{"compound": "NaK₂GeOF₅", "space_group": "I4mm", "system": "+2.25% equibiaxial strain in (110), other strain components zero", "method": "DFT (PBEsol)", "mh* (harmonic average over directions) [mₑ]": 2.731, "energy difference ΔE with respect to the unstrained lattice [meV/atom]": 2.847, "average in-plane normal stress (+ tensile, − compressive) [GPa]": 1.904}